r²SCAN gives Cd2GaGe2InN6 in P1 a modulus of rigidity of 76 GPa and a Young's modulus of 198 GPa. r²SCAN gives Ga2GeN4Zn in P-42m a modulus of rigidity of 108 GPa and a Young's modulus of 274 GPa.